* 4H-SiC, missing C atom next to a Cl substitutional on C (VC–ClC), 4H phase, +3 charge state, occupying two C sites, one coordinated by 4 Si at 1.89 Å and the other by 4 Si at 1.88–1.90 Å: r2SCAN meta-GGA (remark: the vacancy's electrons may be shared out unevenly) q_Bader(Si) for one atom 1.4 Å from the defect center 1.14 e, Si Bader charge averaged over 2 atoms of the type with the lower signed value among 2 types 2.4 Å from the defect center 2.17 e, Bader charge of one Si atom 2.4 Å from the defect center (higher value of the 2 types at that distance) 2.73 e, ⟨q_Bader⟩ over 2 C atoms at 2.6 Å from the defect centre -2.65 e, ⟨q_Bader⟩ over 2 C atoms at 2.7 Å from the defect centre -2.72 e, q_Bader(Si) for one atom 3.4 Å from the defect center (lower of 2 distinct values at this distance) 2.33 e
* fluorinated m-HfO2(-111) at a coverage of 18.3 F atoms nm⁻², Si atom (bonded to 2 H and 2 N) of intact adsorbed SiH2(NHtBu)2, surface coverage 0.76 nm⁻²: r2SCAN on r2SCAN+rVV10 geometries (remark: the surface is metastable, as it has a lower form; a bond of the surface opens) net Bader charge of the silicon atom in the ground state 2.88 e, net Bader charge of the core-ionized silicon atom, core-hole charge included 2.49 e, change in adsorbate Bader electron population from the ground state to the core-hole state (overestimates electron transfer) 0.13